First-principles data

crystal & space group & theory & spin-orbit-induced spin splitting in the valence band [meV] & spin splitting of the conduction band [meV] \\
\hline
CsLiSi2O5 & P21 & r²SCAN with spin–orbit coupling & 5 & 0.00 \\